DFT results

Sn2Nb2O7 [C2/m], holes; r2SCAN + SOC; S (600 K, doping 1e+18 cm⁻³): 607 uV/K; S (600 K, doping 1e+19 cm⁻³): 409 uV/K; S (600 K, doping 1e+20 cm⁻³): 219 uV/K; S (600 K, doping 1e+21 cm⁻³): 77 uV/K
zirconium oxydifluoride (ZrOF₂) [No. 29], n-type conduction; HSE06 + SOC; S (600 K, doping 1e+18 cm⁻³): -820 uV/K; S (600 K, doping 1e+19 cm⁻³): -621 uV/K; S (600 K, doping 1e+20 cm⁻³): -423 uV/K; S (600 K, doping 1e+21 cm⁻³): -225 uV/K
Na₂PdSe₂ [No. 36], n-type conduction; r2SCAN + SOC (remark: The undoped crystal's own electrons and holes change the coefficient by 10 μV/K or more up to 10¹⁹ per cm³ at 900 K, and the second set's often at heavier doping and lower temperature too. Those values hang on the gap, and on giving electrons and holes the same relaxation time. r2SCAN usually makes a gap too narrow. HSE06 gives these bands a gap of 1.54 eV); S (600 K, doping 1e+18 cm⁻³): -657 uV/K; S (600 K, doping 1e+19 cm⁻³): -460 uV/K; S (600 K, doping 1e+20 cm⁻³): -264 uV/K; S (600 K, doping 1e+21 cm⁻³): -100 uV/K
Li₂BaMg₂Ge₂ [No. 166], n-type conduction; HSE06 + SOC; S (600 K, doping 1e+18 cm⁻³): -50 uV/K; S (600 K, doping 1e+19 cm⁻³): -59 uV/K; S (600 K, doping 1e+20 cm⁻³): -109 uV/K; S (600 K, doping 1e+21 cm⁻³): -54 uV/K
CdInPSe [No. 160], n-type conduction; HSE06 + SOC; S (600 K, doping 1e+18 cm⁻³): -286 uV/K; S (600 K, doping 1e+19 cm⁻³): -119 uV/K
ScAl3N4 [Cm], electrons; HSE06 + SOC; S (600 K, doping 1e+18 cm⁻³): -448 uV/K; S (600 K, doping 1e+19 cm⁻³): -256 uV/K; S (600 K, doping 1e+20 cm⁻³): -124 uV/K; S (600 K, doping 1e+21 cm⁻³): -103 uV/K
FeSi-type rhodium monosilicide, n-type conduction; HSE06 + SOC; S (600 K, doping 1e+18 cm⁻³): 15 uV/K; S (600 K, doping 1e+19 cm⁻³): 15 uV/K; S (600 K, doping 1e+20 cm⁻³): 9 uV/K; S (600 K, doping 1e+21 cm⁻³): -36 uV/K
tribarium tungstate (Ba₃WO₆) [No. 2], n-type conduction; HSE06 + SOC; S (600 K, doping 1e+18 cm⁻³): -652 uV/K; S (600 K, doping 1e+19 cm⁻³): -454 uV/K; S (600 K, doping 1e+20 cm⁻³): -262 uV/K; S (600 K, doping 1e+21 cm⁻³): -102 uV/K
K₂Al₂O₃F₂ [No. 12], p-type carriers; HSE06 + SOC; S (600 K, doping 1e+18 cm⁻³): 731 uV/K; S (600 K, doping 1e+19 cm⁻³): 532 uV/K; S (600 K, doping 1e+20 cm⁻³): 334 uV/K; S (600 K, doping 1e+21 cm⁻³): 138 uV/K
Cs2LiNbS4 [P-1], electrons; r2SCAN + SOC; S (600 K, doping 1e+18 cm⁻³): -715 uV/K; S (600 K, doping 1e+19 cm⁻³): -517 uV/K; S (600 K, doping 1e+20 cm⁻³): -321 uV/K; S (600 K, doping 1e+21 cm⁻³): -139 uV/K
Pb3Zn3(TeO6)(PO4)2 [P321], holes; r2SCAN + SOC (remark: The holes are so heavy that they may hop rather than move in bands, which the calculation assumes); S (600 K, doping 1e+18 cm⁻³): 799 uV/K; S (600 K, doping 1e+19 cm⁻³): 600 uV/K; S (600 K, doping 1e+20 cm⁻³): 402 uV/K; S (600 K, doping 1e+21 cm⁻³): 205 uV/K
Cu2Ga2TeS3 [C2], holes; HSE06 + SOC; S (600 K, doping 1e+18 cm⁻³): 646 uV/K; S (600 K, doping 1e+19 cm⁻³): 450 uV/K; S (600 K, doping 1e+20 cm⁻³): 267 uV/K; S (600 K, doping 1e+21 cm⁻³): 131 uV/K
Cu₃NbSe₂S₂ [No. 35], n-type conduction; HSE06 + SOC; S (600 K, doping 1e+18 cm⁻³): -695 uV/K; S (600 K, doping 1e+19 cm⁻³): -497 uV/K; S (600 K, doping 1e+20 cm⁻³): -301 uV/K; S (600 K, doping 1e+21 cm⁻³): -122 uV/K
AgMgF₃ [No. 167], p-type carriers; HSE06 + SOC (remark: The holes are so heavy that they may hop rather than move in bands, which the calculation assumes); S (600 K, doping 1e+18 cm⁻³): 920 uV/K; S (600 K, doping 1e+19 cm⁻³): 722 uV/K; S (600 K, doping 1e+20 cm⁻³): 523 uV/K; S (600 K, doping 1e+21 cm⁻³): 325 uV/K
Ca₂WO₅ [No. 14], p-type carriers; r2SCAN + SOC (remark: The holes are so heavy that they may hop rather than move in bands, which the calculation assumes); S (600 K, doping 1e+18 cm⁻³): 798 uV/K; S (600 K, doping 1e+19 cm⁻³): 599 uV/K; S (600 K, doping 1e+20 cm⁻³): 401 uV/K; S (600 K, doping 1e+21 cm⁻³): 207 uV/K
Ca₅Ge₂N₆ [No. 15], p-type carriers; HSE06 + SOC; S (600 K, doping 1e+18 cm⁻³): 695 uV/K; S (600 K, doping 1e+19 cm⁻³): 497 uV/K; S (600 K, doping 1e+20 cm⁻³): 300 uV/K; S (600 K, doping 1e+21 cm⁻³): 120 uV/K
sodium tetratungstate (Na₂W₄O₁₃) [No. 12], p-type carriers; r2SCAN + SOC; S (600 K, doping 1e+18 cm⁻³): 757 uV/K; S (600 K, doping 1e+19 cm⁻³): 559 uV/K; S (600 K, doping 1e+20 cm⁻³): 360 uV/K; S (600 K, doping 1e+21 cm⁻³): 163 uV/K
AgSb(SO₄)₂ [No. 148], n-type conduction; r2SCAN + SOC; S (600 K, doping 1e+18 cm⁻³): -544 uV/K; S (600 K, doping 1e+19 cm⁻³): -348 uV/K; S (600 K, doping 1e+20 cm⁻³): -166 uV/K; S (600 K, doping 1e+21 cm⁻³): -52 uV/K
BaPd2P4 [I4/mmm], electrons; HSE06 + SOC; S (600 K, doping 1e+18 cm⁻³): 37 uV/K; S (600 K, doping 1e+19 cm⁻³): 37 uV/K; S (600 K, doping 1e+20 cm⁻³): 37 uV/K; S (600 K, doping 1e+21 cm⁻³): -10 uV/K
Na₂CdSnS₄ [No. 82], p-type carriers; HSE06 + SOC; S (600 K, doping 1e+18 cm⁻³): 618 uV/K; S (600 K, doping 1e+19 cm⁻³): 422 uV/K; S (600 K, doping 1e+20 cm⁻³): 239 uV/K; S (600 K, doping 1e+21 cm⁻³): 112 uV/K
Zn₂TeSe [No. 156], p-type carriers; HSE06 + SOC; S (600 K, doping 1e+18 cm⁻³): 491 uV/K; S (600 K, doping 1e+19 cm⁻³): 297 uV/K; S (600 K, doping 1e+20 cm⁻³): 133 uV/K; S (600 K, doping 1e+21 cm⁻³): 47 uV/K
Bi₂GeSe₄ [No. 160], n-type conduction; HSE06 + SOC; S (600 K, doping 1e+18 cm⁻³): 25 uV/K; S (600 K, doping 1e+19 cm⁻³): 3 uV/K; S (600 K, doping 1e+20 cm⁻³): -100 uV/K; S (600 K, doping 1e+21 cm⁻³): -70 uV/K
KAuSe [Cmcm], holes; r2SCAN + SOC; S (600 K, doping 1e+18 cm⁻³): 635 uV/K; S (600 K, doping 1e+19 cm⁻³): 438 uV/K; S (600 K, doping 1e+20 cm⁻³): 255 uV/K; S (600 K, doping 1e+21 cm⁻³): 123 uV/K
molybdenum(IV) telluride (MoTe₂) [No. 187], n-type conduction; r2SCAN + SOC (remark: The undoped crystal's own electrons and holes change the coefficient by 10 μV/K or more up to 10¹⁸ per cm³ at 900 K, and the second set's often at heavier doping and lower temperature too. Those values hang on the gap, and on giving electrons and holes the same relaxation time. r2SCAN usually makes a gap too narrow. HSE06 gives these bands a gap of 1.25 eV); S (600 K, doping 1e+18 cm⁻³): -734 uV/K; S (600 K, doping 1e+19 cm⁻³): -536 uV/K; S (600 K, doping 1e+20 cm⁻³): -339 uV/K; S (600 K, doping 1e+21 cm⁻³): -153 uV/K
InGa₇Sb₈ [No. 216], p-type carriers; HSE06 + SOC; S (600 K, doping 1e+18 cm⁻³): 459 uV/K; S (600 K, doping 1e+19 cm⁻³): 292 uV/K; S (600 K, doping 1e+20 cm⁻³): 126 uV/K
CaCd₂Sb₂ [No. 164], p-type carriers; HSE06 + SOC; S (600 K, doping 1e+18 cm⁻³): 459 uV/K; S (600 K, doping 1e+19 cm⁻³): 292 uV/K; S (600 K, doping 1e+20 cm⁻³): 136 uV/K
RbAuI₃ [No. 12], n-type conduction; r2SCAN + SOC (remark: The undoped crystal's own electrons and holes change the coefficient by 10 μV/K or more up to 10¹⁸ per cm³ at 600 K and up to 10¹⁹ at 900 K, and the second set's often at heavier doping and lower temperature too. Those values hang on the gap, and on giving electrons and holes the same relaxation time. r2SCAN usually makes a gap too narrow. HSE06 gives these bands a gap of 0.79 eV); S (600 K, doping 1e+18 cm⁻³): -391 uV/K; S (600 K, doping 1e+19 cm⁻³): -328 uV/K; S (600 K, doping 1e+20 cm⁻³): -139 uV/K; S (600 K, doping 1e+21 cm⁻³): -40 uV/K
BaB₂S₄ [No. 9], n-type conduction; r2SCAN + SOC; S (600 K, doping 1e+18 cm⁻³): -651 uV/K; S (600 K, doping 1e+19 cm⁻³): -452 uV/K; S (600 K, doping 1e+20 cm⁻³): -256 uV/K; S (600 K, doping 1e+21 cm⁻³): -76 uV/K
T-yttrium orthotantalate, n-type conduction; HSE06 + SOC; S (600 K, doping 1e+18 cm⁻³): -779 uV/K; S (600 K, doping 1e+19 cm⁻³): -580 uV/K; S (600 K, doping 1e+20 cm⁻³): -382 uV/K; S (600 K, doping 1e+21 cm⁻³): -184 uV/K
barium cadmium diphosphate (BaCdP₂O₇) [No. 2], p-type carriers; HSE06 + SOC (remark: The holes are so heavy that they may hop rather than move in bands, which the calculation assumes); S (600 K, doping 1e+18 cm⁻³): 799 uV/K; S (600 K, doping 1e+19 cm⁻³): 600 uV/K; S (600 K, doping 1e+20 cm⁻³): 402 uV/K; S (600 K, doping 1e+21 cm⁻³): 205 uV/K
calcium indium oxide (CaIn₂O₄) [No. 62], n-type conduction; r2SCAN + SOC; S (600 K, doping 1e+18 cm⁻³): -422 uV/K; S (600 K, doping 1e+19 cm⁻³): -230 uV/K; S (600 K, doping 1e+20 cm⁻³): -79 uV/K
Ca₃TeSe₂ [No. 164], n-type conduction; r2SCAN + SOC; S (600 K, doping 1e+18 cm⁻³): -584 uV/K; S (600 K, doping 1e+19 cm⁻³): -386 uV/K; S (600 K, doping 1e+20 cm⁻³): -198 uV/K; S (600 K, doping 1e+21 cm⁻³): -61 uV/K